DFT (r2SCAN) predicts that cubic ScMoCr<sub>4</sub> (F-43m) (remark: without LO-TO splitting) has a highest zone-center phonon frequency of 403 cm-1.

In the lab, unstrained SiC (15R, R3m) shows a highest zone-centre phonon of 965 cm⁻¹ (Raman). hybrid DFT (HSE06) predicts that 15R-SiC (R3m) (+1.6% uniaxial strain along [11-20], other dimensions held) (remark: without LO-TO splitting) has a highest zone-center phonon frequency of 949 cm-1.

DFT (r2SCAN) predicts that BaSr3Mg2Sb4 (Cm) (remark: without LO-TO splitting) has a highest zone-center phonon frequency of 250 cm-1.

DFT-PBEsol predicts that zinc-blende BeS (F-43m) (+2% uniaxial strain along [001], other dimensions held) (remark: without LO-TO splitting) has a highest zone-center phonon frequency of 563 cm-1.